NiSnF6 (R-3), -2% uniaxial strain along [0001] by LAK -> largest spin moment on one atom 1.805 μB
magnesium hexafluorostannate (P312) by r²SCAN (remark: without LO-TO splitting) -> highest zone-center phonon frequency 604 cm⁻¹
Sr2PtSe (P4/mmm) by HSE06 (remark: doubtful) -> hole mass (harmonic mean over directions) 0.329 m_e
BaSrAg2P2 (P-3m1) by HSE06 -> calculated band gap 0.76 eV
Ca2LaTaO6 (R-3) by vdW-DF-C09 -> hole mass (harmonic mean over directions) 2.992 m_e
GaAl2N3 (P3m1), +2% biaxial strain in the (0001) plane by GGA-PBEsol -> lowest optical phonon at the zone centre (negative if imaginary) 147.7 cm⁻¹, mean lattice thermal conductivity at 300 K 104.5 W/(m K), lattice thermal conductivity across the c axis at 300 K 125.2 W/(m K), lattice thermal conductivity along the c axis at 300 K 63.19 W/(m K), mean lattice thermal conductivity at 300 K with a single isotope of each element 109.6 W/(m K)
Cd4SnSe5 (I4/mmm), uniaxial strain ∥ [110]: -1% by HISS -> density of states within about 0.2 eV of the Fermi level 0.078 states/eV per atom, energy relative to the unstrained cell 0.820 meV/atom, uniaxial stress, positive in tension -1.113 GPa
CoNiZnSn (I-4m2), on the lattice of CoNiZnGe by GGA-PBEsol -> net magnetic moment 0.00 μB per atom
Y5GaN6 (P2/m) by HSE06 -> volume 13.8 Å³ per atom
TiRh2Ge2 (Fmmm) by LDA -> calculated band gap 0.00 eV
CdYZn4 (P6/mmm) by MACE-MPA-0 (machine-learned potential) -> lowest optical phonon at the zone centre (negative if imaginary) 76.87 cm⁻¹
SrCa2PbSe4 (P2/m) by r²SCAN-L -> hole mass (harmonic mean over directions) 0.774 m_e
AuPSeS (P1) by HSE06+D3(BJ) -> formation energy -0.06 eV per atom
CoGaSn (F-43m) by HSE06 (remark: doubtful: it includes the strain energy of another functional's geometry) -> formation energy 0.08 eV per atom
ordered Hg0.4Zn0.6Se (R3m) by r²SCAN -> lowest optical phonon at the zone centre (negative if imaginary) 16.12 cm⁻¹
La2InSbTe6 (Cm) by vdW-DF3-opt2 -> calculated band gap 0.37 eV
quaternary Heusler VFeCoSi by GGA-PBEsol -> density 7.384 g/cm³, mean distance to the nearest neighbour 2.419 Å, lattice constant a 5.586 Å, mean distance from the Si site to its 8 nearest neighbours 2.419 Å
CsSr2F5 (I4/mmm) by r²SCAN+rVV10+SOC -> formation energy -3.79 eV per atom
hexagonal GST-147, uniaxial strain ∥ [1-100]: +1.6% by rVV10 -> energy relative to the unstrained cell 1.356 meV/atom, uniaxial stress, positive in tension 0.829 GPa
Ag3Pt (I4/mmm) by r²SCAN -> volume 16.6 Å³ per atom
Co3NiMn4 (Im-3m) by HSEsol -> density of states within about 0.2 eV of the Fermi level 0.544 states/eV per atom, spin polarisation near the Fermi level -68.31 %, largest spin moment on one atom 3.664 μB
Ti3O (R-3c) by PBEsol+DMFT -> largest lasting moment of a d shell in the paramagnet 0.128 μB, largest instantaneous moment of a d shell 1.623 μB, mass enhancement of the quasiparticles 1.246
EuRhSi (P4/nmm) by r²SCAN (remark: without LO-TO splitting) -> highest zone-center phonon frequency 343 cm⁻¹
BaZnCd (C2/m) by GGA-PBEsol -> resistivity at 300 K 57.7 μΩ cm
Sr3Al2O6 (I4/mmm) by vdW-DF-cx -> volume 13.0 Å³ per atom
KCdSbBr5Cl (P1) by RS-DDH -> calculated band gap 4.69 eV
BeZn3S2Se2 (Cmm2), (001) in-plane biaxial strain of +1%, no out-of-plane cell relaxation by HSE06 -> calculated band gap 3.20 eV
γ''-NbNi3 (I4/mmm), uniaxial strain ∥ [110]: +1% by PET-OMat-S (machine-learned potential) -> energy relative to the unstrained cell 0.892 meV/atom, uniaxial stress, positive in tension 2.272 GPa
ZrPtGa (P6_3/mmc), uniaxial strain ∥ [11-20]: -0.75% by HSE06 -> lowest optical phonon at the zone centre (negative if imaginary) 41.17 cm⁻¹
CaAgSeI (R-3m) by HSE06+D3 -> density 4.964 g/cm³, mean distance to the nearest neighbour 2.887 Å, lattice constant a 4.373 Å, lattice constant c 42.87 Å, mean distance from the Se site to its 7 nearest neighbours 2.845 Å
Sr2GaO4 (I4/mmm) by HSE12s (remark: without LO-TO splitting) -> highest zone-center phonon frequency 607 cm⁻¹
L21 CeAu2In by GGA-PBEsol (remark: doubtful: the average over energy may be far from the value at the Fermi level itself, and can even change the other way) -> density of states within about 0.2 eV of the Fermi level 1.759 states/eV per atom